Calculated properties

[r2SCAN on r2SCAN+rVV10 geometries] adsorbate-free hexagonal La2O3(0001), Cl atom (bonded to Mo) of intact adsorbed MoO2Cl2, 0.83 nm⁻² coverage (remark: a little less sure, as it converged slowly): Bader charge of Cl (with the core hole, counting its charge) = 0.11 e, adsorbate's gain of Bader electrons with the core hole (which overstates the charge transfer) = 0.27
[r2SCAN] added chlorine atom in amorphous Ru72B28, single cell, lowest-energy configuration, local environment Ru (2.30, 2.30, 2.32, 2.33, 2.49, 2.85 Å) (remark: a most stable site has a host atom moved to another place, and a lower one may have been missed; a learned potential made the glass): Bader charge of Cl = -0.49 e, rough partial volume of Cl = 17.0 Å³, largest displacement of a host atom (one of B) = 2.74 Å
[r2SCAN on r2SCAN+rVV10 geometries] bare MgO(100), Cl atom (bonded to Si, and to Mg of the surface; Cl-Si 2.29 Å, Cl-surface Mg 2.49 Å; one of 2 alike) of intact adsorbed SiHCl3, coverage 0.71 per nm² (remark: a bond of the surface opens): Bader charge of Cl (ground state) = -0.80 e, Bader charge of Cl (with the core hole, counting its charge) = -0.02 e, adsorbate's gain of Bader electrons with the core hole (which overstates the charge transfer) = 0.13
[r2SCAN on r2SCAN+rVV10 geometries] Ge(100)-2×1 surface saturated with H–Ge–Ge–SH dimers, all oriented the same way within a row, Cl atom (in Cl3Ti; bonded to Ti; accepting an H bond from S; one of 3 alike) of the adsorbed product of the step S-H* + TiCl4 → S-TiCl3* + HCl, 0.78 nm⁻² coverage (remark: the product may have lower forms; less sure, as electrons probably drifted into a level that the hole pulls down): Bader charge of Cl (with the core hole, counting its charge) = 0.07 e, adsorbate's gain of Bader electrons with the core hole (which overstates the charge transfer) = 0.30